First-principles data

We ran rVV10 on ScTaP (No. 129) and found that its average DOS within approximately ±0.2 eV of the Fermi level is 0.518 states/eV per atom.

When ordered Sn₂.₅Si₀.₅Pb₂ (No. 160) is calculated with r2SCAN, the average DOS within approximately ±0.2 eV of the Fermi level is 0.179 states/eV per atom.